DFT results

h-boron nitride [P63/mmc, hexagonal], Al_{B}–N_{B} pair, at the experimental lattice parameters, charge state 0; r2SCAN meta-GGA (remark: such values missed their lab check, which had only other elements); initial-state contribution to the B 1s XPS binding-energy shift from the pristine crystal, averaged over 2 atoms 2.2 Å from the defect centre: -0.15 eV; initial-state contribution to the B 1s XPS binding-energy shift from the pristine crystal, averaged over 2 atoms 3.3 Å from the defect centre: 0.06 eV; initial-state contribution to the B 1s XPS binding-energy shift from the pristine crystal, averaged over 2 atoms 3.4 Å from the defect centre: -0.34 eV; B 1s XPS binding energy shift from the pristine host (initial-state approximation, one atom 3.6 Å away from the defect center): 0.76 eV; B 1s XPS binding energy shift from the pristine host (initial-state approximation, one atom 3.7 Å away from the defect center): -0.06 eV; B 1s XPS binding energy shift from the pristine host (initial-state approximation, one atom 3.8 Å away from the defect center): -0.31 eV